First-principles data

Task: estimate the hybrid DFT (HSE06) result for a vacant N site next to O replacing N in cubic boron nitride (in the lowest-energy configuration along its migration path) (remark: the pair may not be bound; a rival form or path lies close; not checked against measurements).
Answer: lowest principal value of the elastic dipole (positive if it expands the crystal) (charge +2, Fermi level at the valence band top) -1.3 eV, middle principal value of the elastic dipole (positive if it expands the crystal) (charge +2, Fermi level at the valence band top) -0.6 eV and highest principal value of the elastic dipole (positive if it expands the crystal) (charge +2, Fermi level at the valence band top) 0.3 eV

Q: What does DFT (PBEsol) give for a vacant In site next to Y replacing In in zinc-blende indium phosphide (#216) (in the lowest-energy configuration along its migration path) (remark: a rival form or path lies close; the same calculation in r2SCAN missed its lab check)?
A: The lowest principal value of the elastic dipole (positive if it expands the crystal) (charge -3, Fermi level at the valence band top) is -8.8 eV, the middle principal value of the elastic dipole (positive if it expands the crystal) (charge -3, Fermi level at the valence band top) is -7.4 eV and the highest principal value of the elastic dipole (positive if it expands the crystal) (charge -3, Fermi level at the valence band top) is -7.2 eV.

Task: estimate the HSEsol result for Pd replacing Sn in rutile tin dioxide (most stable geometry for each charge state) (remark: not checked against measurements).
Answer: lowest principal value of the elastic dipole (positive if it expands the crystal) (charge 0) -7.5 eV, middle principal value of the elastic dipole (positive if it expands the crystal) (charge 0) -7.0 eV and highest principal value of the elastic dipole (positive if it expands the crystal) (charge 0) -5.9 eV

Q: What does HSEsol give for Al replacing Si next to Al replacing Si in alpha-quartz silica (most stable geometry for each charge state) (remark: the supercell may bias an open shell's anisotropy; not checked against measurements)?
A: The lowest principal value of the elastic dipole (positive if it expands the crystal) (charge +1, Fermi level at the valence band top) is -9.8 eV, the middle principal value of the elastic dipole (positive if it expands the crystal) (charge +1, Fermi level at the valence band top) is 6.3 eV and the highest principal value of the elastic dipole (positive if it expands the crystal) (charge +1, Fermi level at the valence band top) is 13.4 eV.

Q: What does hybrid DFT (HSE06) give for Se on Si's site next to interstitial O in diamond cubic Si (Fd-3m) (in its lowest form at each charge)?
A: The lowest principal value of the elastic dipole (positive if it expands the crystal) (charge +1, Fermi level at the valence band top) is 5.4 eV, the middle principal value of the elastic dipole (positive if it expands the crystal) (charge +1, Fermi level at the valence band top) is 6.9 eV and the highest principal value of the elastic dipole (positive if it expands the crystal) (charge +1, Fermi level at the valence band top) is 17.9 eV.

Q: What does hybrid DFT (HSE06) give for a vacant O site next to B replacing Si in sinoite (disilicon dinitride oxide) (most stable geometry for each charge state) (remark: not checked against measurements)?
A: The lowest principal value of the elastic dipole (positive if it expands the crystal) (charge -1, Fermi level at the valence band top) is -5.9 eV, the middle principal value of the elastic dipole (positive if it expands the crystal) (charge -1, Fermi level at the valence band top) is -4.7 eV and the highest principal value of the elastic dipole (positive if it expands the crystal) (charge -1, Fermi level at the valence band top) is 2.8 eV.

Task: estimate the hybrid DFT (HSE06) result for a Ni interstitial in anatase (titanium dioxide) (in the lowest-energy configuration along its migration path) (remark: a rival form or path lies close; the supercell may bias an open shell's anisotropy; not checked against measurements).
Answer: lowest principal value of the elastic dipole (positive if it expands the crystal) (charge +2, Fermi level at the valence band top) 6.1 eV, middle principal value of the elastic dipole (positive if it expands the crystal) (charge +2, Fermi level at the valence band top) 11.8 eV and highest principal value of the elastic dipole (positive if it expands the crystal) (charge +2, Fermi level at the valence band top) 14.0 eV

Task: estimate the DFT (r2SCAN) result for a vacant Ga site next to S replacing As in zinc-blende gallium arsenide (most stable geometry for each charge state).
Answer: lowest principal value of the elastic dipole (positive if it expands the crystal) (charge -1, Fermi level at the valence band top) -12.3 eV, middle principal value of the elastic dipole (positive if it expands the crystal) (charge -1, Fermi level at the valence band top) -6.6 eV and highest principal value of the elastic dipole (positive if it expands the crystal) (charge -1, Fermi level at the valence band top) -3.6 eV

Task: estimate the DD-r²SCAN result for Mg replacing Al next to Mg replacing Al in theta-alumina (most stable geometry for each charge state) (remark: the supercell may bias an open shell's anisotropy; not checked against measurements).
Answer: lowest principal value of the elastic dipole (positive if it expands the crystal) (charge 0) 12.2 eV, middle principal value of the elastic dipole (positive if it expands the crystal) (charge 0) 17.1 eV and highest principal value of the elastic dipole (positive if it expands the crystal) (charge 0) 21.4 eV

Task: estimate the DFT (r2SCAN) result for B replacing C next to Al replacing Si in 4H-silicon carbide (#186) (most stable geometry for each charge state) (remark: not checked against measurements).
Answer: lowest principal value of the elastic dipole (positive if it expands the crystal) (charge -1, Fermi level at the valence band top) 5.2 eV, middle principal value of the elastic dipole (positive if it expands the crystal) (charge -1, Fermi level at the valence band top) 12.9 eV and highest principal value of the elastic dipole (positive if it expands the crystal) (charge -1, Fermi level at the valence band top) 17.3 eV

Q: What does hybrid DFT (HSE06) give for Ge replacing Ga next to Fe replacing Ga in wurtzite gallium nitride (#186) (most stable geometry for each charge state) (remark: not checked against measurements)?
A: The lowest principal value of the elastic dipole (positive if it expands the crystal) (charge +1, Fermi level at the valence band top) is -1.6 eV, the middle principal value of the elastic dipole (positive if it expands the crystal) (charge +1, Fermi level at the valence band top) is 0.9 eV and the highest principal value of the elastic dipole (positive if it expands the crystal) (charge +1, Fermi level at the valence band top) is 1.2 eV.

Task: estimate the DD-r²SCAN result for Ti replacing Hf next to Al replacing Hf in hafnium oxide (HfO₂) (#29) (most stable geometry for each charge state) (remark: the pair may not be bound; the supercell may bias an open shell's anisotropy; not checked against measurements).
Answer: lowest principal value of the elastic dipole (positive if it expands the crystal) (charge -2, Fermi level at the valence band top) -7.3 eV, middle principal value of the elastic dipole (positive if it expands the crystal) (charge -2, Fermi level at the valence band top) -1.4 eV and highest principal value of the elastic dipole (positive if it expands the crystal) (charge -2, Fermi level at the valence band top) 6.7 eV

Q: What does DFT (r2SCAN) give for Mg on Ge's site in α-quartz GeO2 (P3121) (in its lowest form at each charge) (remark: a doubtful state; not checked against measurements)?
A: The lowest principal value of the elastic dipole (positive if it expands the crystal) (charge 0) is -8.8 eV, the middle principal value of the elastic dipole (positive if it expands the crystal) (charge 0) is -2.1 eV and the highest principal value of the elastic dipole (positive if it expands the crystal) (charge 0) is 10.3 eV.

Q: What does hybrid DFT (HSE06) give for Ge replacing La next to Al replacing La in hexagonal lanthanum oxide (most stable geometry for each charge state) (remark: depends on the cell's size; not checked against measurements)?
A: The lowest principal value of the elastic dipole (positive if it expands the crystal) (charge -3, Fermi level at the valence band top) is 3.3 eV, the middle principal value of the elastic dipole (positive if it expands the crystal) (charge -3, Fermi level at the valence band top) is 13.2 eV and the highest principal value of the elastic dipole (positive if it expands the crystal) (charge -3, Fermi level at the valence band top) is 13.7 eV.

Q: What does DFT (r2SCAN) give for Ga on Zr's site next to Ga on Zr's site in monoclinic ZrO2 (P21/c) (in its lowest form at each charge) (remark: not checked against measurements)?
A: The lowest principal value of the elastic dipole (positive if it expands the crystal) (charge 0) is -9.0 eV, the middle principal value of the elastic dipole (positive if it expands the crystal) (charge 0) is -6.4 eV and the highest principal value of the elastic dipole (positive if it expands the crystal) (charge 0) is 4.1 eV.

Task: estimate the hybrid DFT (HSE06) result for a Ge vacancy next to a substitutional Sn dopant in diamond-cubic germanium (most stable geometry for each charge state).
Answer: lowest principal value of the elastic dipole (positive if it expands the crystal) (charge -1, Fermi level at the valence band top) -19.4 eV, middle principal value of the elastic dipole (positive if it expands the crystal) (charge -1, Fermi level at the valence band top) -3.4 eV and highest principal value of the elastic dipole (positive if it expands the crystal) (charge -1, Fermi level at the valence band top) 1.8 eV

Q: What does DFT (PBEsol) give for In on Ag's site next to a vacancy of Ag in Ag (Fm-3m) (in the lowest form on its migration path) (remark: a rival form or path lies close; this method missed its lab check)?
A: The lowest principal value of the elastic dipole (positive if it expands the crystal) is -1.4 eV, the middle principal value of the elastic dipole (positive if it expands the crystal) is -1.4 eV and the highest principal value of the elastic dipole (positive if it expands the crystal) is -0.9 eV.

Q: What does hybrid DFT (HSE06) give for Ca replacing La next to Ca replacing La in rhombohedral lanthanum aluminate (most stable geometry for each charge state) (remark: rough, as the host's stress is far from linear; the supercell may bias an open shell's anisotropy; not checked against measurements)?
A: The lowest principal value of the elastic dipole (positive if it expands the crystal) (charge -1, Fermi level at the valence band top) is -10.8 eV, the middle principal value of the elastic dipole (positive if it expands the crystal) (charge -1, Fermi level at the valence band top) is -2.7 eV and the highest principal value of the elastic dipole (positive if it expands the crystal) (charge -1, Fermi level at the valence band top) is -0.1 eV.

Task: estimate the hybrid DFT (HSE06) result for an Au interstitial in zinc-blende aluminum arsenide (#216) (in the lowest-energy configuration along its migration path) (remark: a rival form or path lies close; not checked against measurements).
Answer: lowest principal value of the elastic dipole (positive if it expands the crystal) (charge +1, Fermi level at the valence band top) 7.5 eV, middle principal value of the elastic dipole (positive if it expands the crystal) (charge +1, Fermi level at the valence band top) 9.3 eV and highest principal value of the elastic dipole (positive if it expands the crystal) (charge +1, Fermi level at the valence band top) 9.3 eV

Q: What does hybrid DFT (HSE06) give for Mg on Ga's site next to S on P's site in zinc-blende GaP (F-43m) (in its lowest form at each charge) (remark: not checked against measurements)?
A: The lowest principal value of the elastic dipole (positive if it expands the crystal) (charge 0) is 3.3 eV, the middle principal value of the elastic dipole (positive if it expands the crystal) (charge 0) is 3.9 eV and the highest principal value of the elastic dipole (positive if it expands the crystal) (charge 0) is 3.9 eV.

Task: estimate the DFT (r2SCAN) result for N on O's site next to N on O's site in HfSiO4 (I41/amd) (in its lowest form at each charge) (remark: not checked against measurements).
Answer: lowest principal value of the elastic dipole (positive if it expands the crystal) (charge 0) -5.1 eV, middle principal value of the elastic dipole (positive if it expands the crystal) (charge 0) 5.0 eV and highest principal value of the elastic dipole (positive if it expands the crystal) (charge 0) 9.8 eV

Q: What does DFT (r2SCAN) give for a Ge interstitial in cubic scandium oxide (#206) (in the lowest-energy configuration along its migration path) (remark: not checked against measurements)?
A: The lowest principal value of the elastic dipole (positive if it expands the crystal) (charge 0) is 15.9 eV, the middle principal value of the elastic dipole (positive if it expands the crystal) (charge 0) is 15.9 eV and the highest principal value of the elastic dipole (positive if it expands the crystal) (charge 0) is 21.3 eV.

Task: estimate the hybrid DFT (HSE06) result for interstitial Au in cubic Y2O3 (Ia-3) (in the lowest form on its migration path) (remark: a rival form or path lies close; not checked against measurements).
Answer: lowest principal value of the elastic dipole (positive if it expands the crystal) (charge -1, Fermi level at the valence band top) 13.2 eV, middle principal value of the elastic dipole (positive if it expands the crystal) (charge -1, Fermi level at the valence band top) 26.1 eV and highest principal value of the elastic dipole (positive if it expands the crystal) (charge -1, Fermi level at the valence band top) 29.2 eV

Task: estimate the hybrid DFT (HSE06) result for Cl replacing S next to Ag replacing Zn in zinc-blende ZnS (most stable geometry for each charge state) (remark: not checked against measurements).
Answer: lowest principal value of the elastic dipole (positive if it expands the crystal) (charge +1, Fermi level at the valence band top) 3.2 eV, middle principal value of the elastic dipole (positive if it expands the crystal) (charge +1, Fermi level at the valence band top) 7.6 eV and highest principal value of the elastic dipole (positive if it expands the crystal) (charge +1, Fermi level at the valence band top) 9.0 eV